DFT results

a 4-atom Mg cluster on Ru(0001), with a quarter layer of O in hcp hollows (2×2), lowest form found, unreacted with the surface
functional: r2SCAN+rVV10
remark: this method missed its lab check; a larger cell may hold a lower, longer shape; rests on an intact structure that is metastable against reacting with the surface; the slab's magnetism may be an artefact
binding energy per atom against isolated adatoms (positive if bound): -0.02 eV
energy to detach one atom as an isolated adatom: -0.03 eV
energy per atom relative to the bulk metal: -0.68 eV
binding energy per atom against free atoms (positive if bound): 2.50 eV
energy to split into adsorbed clusters of 2 and 2 atoms: -0.30 eV

antiferrodistortive SrTiO<sub>3</sub>, Ag<sub>Ti</sub> center, net spin 2 μB at charge -1 and 1 μB at charge -2
functional: r2SCAN meta-GGA
remark: the carrier changes its orbital on the way; depends on the cell's size; may include a distortion of the host itself; such barriers missed their lab check, and real ones can be far lower
Marcus capture barrier (electron capture at charge -1): 0.02 eV
classical capture barrier from the configuration-coordinate curves (hole capture at charge -2): 0.04 eV
Marcus capture barrier (hole capture at charge -2): 0.03 eV

a-HfO<sub>2</sub> on a-InGaZnO<sub>4</sub>, O atom (bonded to 1 In at 2.14 Å and 3 Hf at 2.21 to 2.40 Å; 1.5 Å into the amorphous HfO2 from the interface) in a stack
functional: HSE06 ΔSCF
remark: atoms' shifts narrowly missed their lab check; one small model of the interface
core-level O 1s binding-energy shift (relative to the mean line inside the amorphous HfO2): 0.71 eV

silver (111) surface, bare before adsorption, with 6.9 × 10¹⁴ S atoms/cm² adsorbed, 0.86 nm² cell
functional: r2SCAN+rVV10
remark: a rebuilt layer, which a real surface needn't reach
mean Bader charge (added S bonded to 7 Ag): -0.66 e
mean S-Ag bond length (added S bonded to 7 Ag): 2.712 Å